DFT results

r2SCAN+SOC gives Fe2Pt5Ni3 intermetallic [No. 123] a density of states N(E) averaged over approximately EF ± 0.4 eV of 0.946 states/eV per atom, a largest single-site spin moment (m_max) of 3.261 Bohr magnetons and a largest orbital moment magnitude on any atom of 0.079 Bohr magnetons. r2SCAN+D3(BJ) predicts that the hafnium tantalum tin selenide Hf2TaSn2Se10 [No. 12] has a density of states N(E) averaged over approximately EF ± 0.4 eV of 0.174 states/eV per atom. r2SCAN+D3(BJ) gives a neutral V_Te center (site 2 of 4) in HfSnS2Te2 [No. 156] (calculated in a cell of 36 atoms) a density of states N(E) averaged over approximately EF ± 0.4 eV of 0.368 states/eV per atom. r2SCAN+rVV10 predicts that a neutral In-on-S antisite (4-fold site) in Co4InS8 [F-43m] (26-atom cell) has a density of states N(E) averaged over approximately EF ± 0.4 eV of 0.347 states/eV per atom.